Calculated properties

crystal & symmetry & functional & remark & formation energy referenced to the F-43m phases of ZrCoBi and ZrCoSb [meV/atom] \\
\hline
Bi3Co4SbZr4 & P-43m & DFT-LDA & doubtful: it includes the strain energy of another functional's geometry & 2.247 \\